Calculated properties

Q: What does scalar-relativistic ωB97M-V give for the isolated neutral He–W diatomic system (lowest-energy state found, with respect to the isolated atoms) (remark: not checked against measurements)?
A: The potential energy of interaction with the atoms 0.1 Å apart is 9149.7 eV, the potential energy of interaction with the atoms 0.125 Å apart is 6258.2 eV, the potential energy of interaction with the atoms 0.15 Å apart is 4476.4 eV, the potential energy of interaction with the atoms 0.2 Å apart is 2482.6 eV, the potential energy of interaction with the atoms 0.25 Å apart is 1504.4 eV and the potential energy of interaction with the atoms 0.3 Å apart is 981.1 eV.

Task: estimate the scalar-relativistic ωB97M-V result for the isolated neutral He–V diatomic system (lowest-energy state found, with respect to the isolated atoms) (remark: not checked against measurements).
Answer: potential energy of interaction with the atoms 0.25 Å apart 729.8 eV, potential energy of interaction with the atoms 0.3 Å apart 489.0 eV, potential energy of interaction with the atoms 0.35 Å apart 336.4 eV, potential energy of interaction with the atoms 0.4 Å apart 237.4 eV, potential energy of interaction with the atoms 0.45 Å apart 172.0 eV and potential energy of interaction with the atoms 0.5 Å apart 127.9 eV

Q: What does scalar-relativistic MP2 give for the isolated neutral Na–Ga diatomic system (lowest-energy state found, with respect to the isolated atoms) (remark: not checked against measurements)?
A: The potential energy of interaction with the atoms 1.6 Å apart is 5.770 eV, the potential energy of interaction with the atoms 1.8 Å apart is 3.031 eV, the potential energy of interaction with the atoms 2 Å apart is 1.477 eV, the potential energy of interaction with the atoms 2.2 Å apart is 0.486 eV, the potential energy of interaction with the atoms 2.4 Å apart is -0.049 eV and the potential energy of interaction with the atoms 2.6 Å apart is -0.310 eV.

Q: What does scalar-relativistic PBE0 give for the isolated neutral C–Ta diatomic system (lowest-energy state found, with respect to the isolated atoms) (remark: not checked against measurements; lacks spin-orbit coupling, which matters here)?
A: The potential energy of interaction with the atoms 0.8 Å apart is 120.4 eV, the potential energy of interaction with the atoms 0.9 Å apart is 69.18 eV, the potential energy of interaction with the atoms 1 Å apart is 39.06 eV, the potential energy of interaction with the atoms 1.1 Å apart is 20.68 eV, the potential energy of interaction with the atoms 1.2 Å apart is 9.428 eV and the potential energy of interaction with the atoms 1.3 Å apart is 2.572 eV.

Task: estimate the scalar-relativistic CCSD(T) result for an isolated pair of neutral Ca and Ga atoms (lowest electronic state found, relative to the separate atoms) (remark: not checked against measurements).
Answer: potential energy of interaction with the atoms 0.2 Å apart 11422.2 eV, potential energy of interaction with the atoms 0.25 Å apart 6964.5 eV, potential energy of interaction with the atoms 0.3 Å apart 4494.3 eV, potential energy of interaction with the atoms 0.35 Å apart 3063.0 eV, potential energy of interaction with the atoms 0.4 Å apart 2188.3 eV and potential energy of interaction with the atoms 0.45 Å apart 1603.1 eV

Task: estimate the scalar-relativistic CCSD(T) result for the isolated neutral Cl–Pt diatomic system (lowest-energy state found, with respect to the isolated atoms) (remark: not checked against measurements; lacks spin-orbit coupling, which matters here).
Answer: potential energy of interaction with the atoms 1.6 Å apart 4.008 eV, potential energy of interaction with the atoms 1.8 Å apart -1.294 eV and potential energy of interaction with the atoms 2 Å apart -3.007 eV

Q: What does scalar-relativistic PBE0 give for the isolated neutral H–C diatomic system (lowest-energy state found, with respect to the isolated atoms) (remark: not checked against measurements)?
A: The potential energy of interaction with the atoms 0.25 Å apart is 128.8 eV, the potential energy of interaction with the atoms 0.3 Å apart is 89.63 eV, the potential energy of interaction with the atoms 0.35 Å apart is 63.14 eV, the potential energy of interaction with the atoms 0.4 Å apart is 44.58 eV, the potential energy of interaction with the atoms 0.45 Å apart is 31.30 eV and the potential energy of interaction with the atoms 0.5 Å apart is 21.68 eV.

Q: What does scalar-relativistic Hartree-Fock give for the isolated neutral Nb–Rh diatomic system (lowest-energy state found, with respect to the isolated atoms) (remark: not checked against measurements)?
A: The potential energy of interaction with the atoms 0.3 Å apart is 10914.6 eV, the potential energy of interaction with the atoms 0.35 Å apart is 7469.7 eV, the potential energy of interaction with the atoms 0.4 Å apart is 5242.7 eV, the potential energy of interaction with the atoms 0.45 Å apart is 3685.6 eV, the potential energy of interaction with the atoms 0.5 Å apart is 2672.8 eV and the potential energy of interaction with the atoms 0.6 Å apart is 1518.5 eV.

Q: What does scalar-relativistic LDA give for the isolated neutral Rh–Hf diatomic system (lowest-energy state found, with respect to the isolated atoms) (remark: not checked against measurements; lacks spin-orbit coupling, which matters here)?
A: The potential energy of interaction with the atoms 1.1 Å apart is 124.0 eV, the potential energy of interaction with the atoms 1.2 Å apart is 72.39 eV, the potential energy of interaction with the atoms 1.3 Å apart is 40.53 eV, the potential energy of interaction with the atoms 1.4 Å apart is 20.79 eV, the potential energy of interaction with the atoms 1.5 Å apart is 8.632 eV and the potential energy of interaction with the atoms 1.6 Å apart is 1.252 eV.

Task: estimate the scalar-relativistic CCSD(T) result for the isolated neutral C–S diatomic system (lowest-energy state found, with respect to the isolated atoms) (remark: not checked against measurements).
Answer: potential energy of interaction with the atoms 0.8 Å apart 64.47 eV, potential energy of interaction with the atoms 0.9 Å apart 35.08 eV, potential energy of interaction with the atoms 1 Å apart 16.43 eV, potential energy of interaction with the atoms 1.1 Å apart 5.172 eV, potential energy of interaction with the atoms 1.2 Å apart -1.350 eV and potential energy of interaction with the atoms 1.3 Å apart -4.903 eV

Q: What does scalar-relativistic LDA give for the isolated neutral S–Sr diatomic system (lowest-energy state found, with respect to the isolated atoms) (remark: not checked against measurements)?
A: The potential energy of interaction with the atoms 0.2 Å apart is 11149.1 eV, the potential energy of interaction with the atoms 0.25 Å apart is 6829.2 eV, the potential energy of interaction with the atoms 0.3 Å apart is 4448.1 eV, the potential energy of interaction with the atoms 0.35 Å apart is 3065.8 eV, the potential energy of interaction with the atoms 0.4 Å apart is 2212.1 eV and the potential energy of interaction with the atoms 0.45 Å apart is 1621.8 eV.

Q: What does scalar-relativistic PBE0 give for the isolated neutral Y–Ba diatomic system (lowest-energy state found, with respect to the isolated atoms) (remark: not checked against measurements)?
A: The potential energy of interaction with the atoms 0.35 Å apart is 8361.5 eV, the potential energy of interaction with the atoms 0.4 Å apart is 5733.2 eV, the potential energy of interaction with the atoms 0.45 Å apart is 4112.7 eV, the potential energy of interaction with the atoms 0.5 Å apart is 3056.2 eV, the potential energy of interaction with the atoms 0.6 Å apart is 1763.1 eV and the potential energy of interaction with the atoms 0.7 Å apart is 1033.3 eV.